{"compound": "Mg4RhPd2Au", "space_group": "#166", "method": "DFT-r2SCAN", "states at the Fermi level per eV per atom of its element (Rh 4d)": 0.67, "states at the Fermi level per eV per atom of its element (Pd 4d)": 0.26, "states at the Fermi level per eV per atom of its element (Au 5d)": 0.084}
{"compound": "LiSr2NH2", "space_group": "#62", "method": "DFT-r2SCAN", "mean electron effective mass [m_e]": 2.00}